Sc2OSeTe [No. 1] / DFT (PBE) (remark: doubtful: it includes the strain energy of another functional's geometry) / energy relative to the R3m ordering -0.144 meV/atom
Cd2SeTe [No. 216] / DFT-LDA (remark: doubtful: it includes the strain energy of another functional's geometry) / energy relative to the R3m ordering 0.306 meV/atom
indium aluminum phosphide (InAlP2) [No. 46] / DFT (PBEsol) / energy relative to the R3m ordering -6.797 meV/atom
GaAlN2 [F-43m] / DFT (PBEsol) / energy relative to the R3m ordering 0.013 meV/atom
Zn2SSe [No. 115] / MACE-MPA-0 (machine-learned potential) / energy relative to the R3m ordering -1.314 meV/atom
CuAu-ordered GaInSb2 [No. 115] / PET-MAD-S 1.6 (machine-learned potential) / energy relative to the R3m ordering -4.752 meV/atom
gallium aluminum arsenide (GaAlAs2) [No. 46] / PET-MAD-S 1.6 (machine-learned potential) / energy relative to the R3m ordering 0.298 meV/atom
Sr2SeSO2 [No. 9] / vdW-DF-C09 (remark: doubtful: it includes the strain energy of another functional's geometry) / energy relative to the R3m ordering -20.10 meV/atom
lithium gallium aluminum germanide (Li2GaAlGe2) [No. 46] / DFT (PBE) / energy relative to the R3m ordering -0.068 meV/atom
Al2NP [No. 46] / DFT (PBE) (remark: doubtful: it includes the strain energy of another functional's geometry) / energy relative to the R3m ordering -26.59 meV/atom
Al2CO [P-4m2] / BLYP (remark: doubtful: it includes the strain energy of another functional's geometry) / energy relative to the R3m ordering -162.6 meV/atom
LiGaSe2 (LGSe) [No. 160], Pm ordered phase, 50% dissimilar pairs / HSE06 hybrid DFT (remark: doubtful: it includes the strain energy of another functional's geometry) / energy relative to the R3m ordering -0.021 meV/atom